Calculated properties

Rb2BaOs2O7 (space group I4/mmm) | r2SCAN shifted to the HSE06 gap | calculated optical absorption onset relative to Eg 0.37 eV | threshold energy for direct absorption of 10 per micrometer 2.64 eV | direct-transition absorption coefficient α(589 nm) 0.00 per μm | ideal PCE at 0.5 μm absorber thickness (direct transitions only) 11.8 %
RhPd2Cu9 (space group P4/mmm, No. 123) | r2SCAN | unscreened Drude plasma energy 5.75 eV | minimum unscreened ħω_p over polarizations 5.66 eV | plasmonic figure of merit −ε′/ε″ at 633 nm 0.51 | solar absorptivity of the opaque material 33 % | visible light transmittance of a 10 nm film 26 % | hyperbolic window width 0.00 eV
YRuGa2 (space group Pnma) | r2SCAN | principal EFG component Vzz at the Y site -6.56 ×10²¹ V/m² | electric field gradient asymmetry η at the yttrium nucleus 0.65 | principal EFG component Vzz at the Ru site 5.04 ×10²¹ V/m² | electric field gradient asymmetry η at the ruthenium nucleus 0.40 | size of the Ru NMR quadrupolar coupling CQ 56.1 MHz | highest Ru NQR frequency 16.3 MHz
YRuIr2B (space group P4/mmm, No. 123) | r2SCAN | avg. Bader charge (Y) 1.77 e | avg. Bader charge (Ru) -0.22 e | avg. Bader charge (Ir) -0.73 e | avg. Bader charge (B) -0.08 e
Eu3TaAs3O (space group Pnma) | r2SCAN+rVV10 | solar absorptivity of the opaque material 70 % | visible light transmittance of a 10 nm film 50 % | hyperbolic window width 0.00 eV | average imaginary part of the interband relative permittivity (800–2500 nm) 8.5
La4HfN5 (space group I4, No. 79) | r2SCAN | hyperbolic window width 0.00 eV | average imaginary part of the interband relative permittivity (800–2500 nm) 2.8
Sc3Rh2PdGa3 (space group P-62m, No. 189) | r2SCAN | heat of formation -0.9 eV per atom
MgMn4Ta4Nb4O24 (space group P1, No. 1) | r2SCAN+U shifted to the HSE06 gap | RI at 589 nm (35° from the c axis) 2.29 | refractive index for 589 nm light polarised at an angle of 41° to the b-axis 2.32 | refractive index at 589 nm in a direction 21° from the a axis 2.54
Ag7AlF12 (space group P-1, No. 2) | r2SCAN | elastic shear modulus 13.7 GPa | Young's modulus 37.7 GPa | ν 0.38 | calculated density 6.17 g/cm³ | bulk modulus B 41.2 GPa | universal anisotropy index A^U 2.1
RaNiOsO6 (space group P312) | r2SCAN+U | principal EFG component Vzz at the O site 5.03 ×10²¹ V/m² | electric field gradient asymmetry η at the oxygen nucleus 0.71 | size of the O NMR quadrupolar coupling CQ 3.11 MHz | highest O NQR frequency 0.864 MHz
Ca2Ga3Al (space group Fmmm, No. 69) | r2SCAN | CIE L* 75 | CIELAB red-green coordinate a* 7 | colour coordinate b* 13 | chroma C* 15
CaPt (space group P63/mmc) | r2SCAN | Ca 3d contribution to N(EF) in states per eV per Ca atom 0.21 | Pt 5d contribution to N(EF) in states per eV per Pt atom 0.12
YbRh2 (space group Fd-3m) | r2SCAN | ħω_p 3.16 eV | rms band velocity at the Fermi level 1.63 ×10⁵ m/s | figure of merit ρ0λ 11.2 ×10⁻¹⁶ Ω m²
Ca2MgAu2 (space group P4/mbm, No. 127) | r2SCAN | hyperbolic window width 0.00 eV | average imaginary part of the interband relative permittivity (800–2500 nm) 30
SeO2 (space group P212121) | r2SCAN + spin-orbit coupling | band gap Eg including spin-orbit coupling (r2SCAN) 3.77 eV
Fr2NaLuCl6 (space group Fm-3m, No. 225) | r2SCAN+rVV10 | energy separation between the two highest valence bands 0.00 eV